We ran r2SCAN meta-GGA on CLaN2O2Y (P3m1, #156) (remark: doubtful) and found that its hole effective mass (harmonic mean over directions) is 2.174 m_e.

When Ag3CuS2 (R-3m, #166) is calculated with DFT (PBEsol), the stiffness matrix element C44 is -1.99 GPa.